Formula, Symmetry, Case, Theory, Remark, Result
bare (001) surface of C54-TiSi₂, -, "surface Si atom (bonded to Si and 4 Ti, and to Al of the adsorbate; 0.2 Å below the adsorbate-free surface's top heavy atom) beside reacted AlMe2Cl (inserted into a surface bond), areal coverage of 0.64 per square nanometer", r2SCAN+rVV10, "the thin slab distorts; the surface is metastable, as it has a lower form; other products may be lower", silicon–silicon bond length 2.37 Å; smallest bond length d(Si–Ti) 2.55 Å; maximum Si–Ti bond length 2.77 Å; length of the Si-Al bond to the adsorbed species 2.65 Å
diamond cubic Si, Fd-3m, "interstitial Si, charge -1, C2v symmetry", PBEsol at r2SCAN's lattice, -, "shortest Si–Si bond length at the defect (64-site supercell, single k-point) 2.282 Å"
Si₀.₅Ge₀.₅(100)-(2×1) slab whose dimer atoms each carry one H, -, "surface Si atom (bonded to Si and 2 Ge, and to Hf of the adsorbate; 0.1 Å above the adsorbate-free surface's top heavy atom) beside the adsorbed product of the step Si-H* + Hf(NMe2)4 → Si-Hf(NMe2)3* + HNMe2, areal coverage of 0.82 per square nanometer", r2SCAN+rVV10, one random arrangement of the alloy; the product may have lower forms, silicon–silicon bond length 2.38 Å; smallest bond length d(Si–Ge) 2.42 Å; maximum Si–Ge bond length 2.47 Å; length of the Si-Hf bond to the adsorbed species 2.76 Å